{"compound": "bare GaAs (110) substrate", "system": "surface As atom (bonded to 2 Ga, and to O of the adsorbate; 0.1 Å above the adsorbate-free surface's top heavy atom) beside reacted H2O2 (split into H2O (on Ga) and O (on As and Ga)), surface coverage 0.74 nm⁻²", "method": "r²SCAN+rVV10", "remark": "other products may be lower", "shortest bond length As-Ga [Å]": 2.45, "longest bond length As-Ga [Å]": 2.46, "bond length As-O (to the adsorbate) [Å]": 1.87}